First-principles data

interstitial hydrogen at the coincidence interface joining the (110) face of tetragonal WSi₂ to the tantalum-terminated (0001) face of TaN in the WC structure, one solute per 0.71 nm² of interface, lattice-matched at 4:9 surface cells with a 0.2° twist, mismatch strain of 3.1% and 2.3% taken up by TaN; r²SCAN (remark: not checked against measurements; an idealized interface, with no sites tried inside the TaN; the host has moments that may be an artifact; the conductor would break within itself first); interstitial-solute segregation energy to the TaN fracture surface from bulk WSi₂ (negative for favorable segregation) -3.04 eV
interstitial F at the tetragonal WSi₂(110)/N-terminated TiN(111) interface, one solute per 0.71 nm² of interface, lattice-matched at 4:9 surface cells with a 0.2° twist, mismatch strain of 1.2% and 0.4% taken up by TiN; r²SCAN (remark: not checked against measurements; an idealized interface, with no sites tried inside the TiN); interstitial-solute segregation energy to the TiN fracture surface from bulk WSi₂ (negative for favorable segregation) -6.85 eV
F_i at the t-WSi₂(110)/3C-SiC(111) CSL interface (Si-terminated SiC), one solute per 0.71 nm² of interface, lattice-matched at 4:9 surface cells with a 0.2° twist, mismatch strain of -1.7% and -2.5% taken up by SiC; r²SCAN (remark: not checked against measurements; an idealized interface, with no sites tried inside the SiC; includes a transfer of charge that parted faces wouldn't have); interstitial-solute segregation energy to the SiC fracture surface from bulk WSi₂ (negative for favorable segregation) -8.66 eV